First-principles data

compound; symmetry; system; method; remark; result; observed
TaNbV2N4; P-6m2, No. 187; C_N center (next to 3 Ta and 3 V), 1 in 16; DFT-r2SCAN; -; substitution energy 1.4 eV; -
Hg2SnSiP4; I-4, No. 82; As_P center, 1 in 16; DFT-PBEsol; -; substitution energy 0.1 eV; -
IrSn2; Fm-3m; -; LDA (VWN); -; density of states within about 0.4 eV of the Fermi level 0.458 states/eV per atom; -
TiGa3O6; R3, No. 146; -; rMS-RPBEl; -; "density of states within about 0.4 eV of the Fermi level 0.262 states/eV per atom; spin polarisation near the Fermi level 97.38 %; largest spin moment on one atom 0.875 μB"; -
Sc3HfCu2; P4/mmm, No. 123; -; DFT-PBEsol; without LO-TO splitting; highest zone-center phonon frequency 223 cm⁻¹; -
TlPdF3; Pm-3m, No. 221; -; DFT-HSE06; -; density of states within about 0.4 eV of the Fermi level 0.230 states/eV per atom; -
Mo2GaC; R3m, No. 160; F_C center, 1 in 7; DFT-r2SCAN; -; density of states within about 0.4 eV of the Fermi level 0.527 states/eV per atom; -
SiGeBi2Te6; P31m, No. 157; -; DFT-r2SCAN; doubtful: it includes the strain energy of another functional's geometry; formation energy -0.2 eV per atom; -
sellaite (MgF2); -; (110) surface, 16.4 Å film; DFT-HSE06; -; computed smallest direct gap 8.260 eV; bulk MgF2 (P42/mnm): band gap = 12.0 eV
CsRbHgTe; F-43m, No. 216; Rb_Cs (q = 0) center, 32-atom cell; PBEsol+D3(BJ); -; "computed widest gap near the Fermi level 1.853 eV; computed gap between filled and empty levels 1.853 eV"; -
ordered GaTe0.375S0.625; P1, No. 1; Se_S center (site 4 of 5), 1 in 10; HSE06+D3(BJ); doubtful: the cell isn't fully relaxed; "computed widest gap near the Fermi level 1.215 eV; computed gap between filled and empty levels 1.215 eV"; -
Mg2PtPd; Cmmm; Au substituting for Pt, 25% Au; DFT-r2SCAN; -; "lattice constant a 6.054 Å; lattice constant b 6.953 Å; lattice constant c 2.998 Å; mean distance from the doped site to its 12 nearest neighbours 2.860 Å; change in volume per atom 1.578 %"; -
In2NAs; Pmc21, No. 26; (110) surface, 10.1 Å film; BEEF-vdW; -; computed smallest direct gap 0.638 eV; -
SrCuBi; R3m; Ag substituting for Cu (7-fold site), 1 in 8; DFT-r2SCAN; -; substitution energy -0.1 eV; -
LaCoAl6; P4/mmm; Zn substituting for Al (5-fold site), 1 in 24; DFT-r2SCAN; -; substitution energy -0.2 eV; -
Se2S; P21; Cl substituting for Se (site 2 of 2), 1 in 24; HSE06+D3(BJ); doubtful: it includes the strain energy of another functional's geometry; substitution energy 0.8 eV; -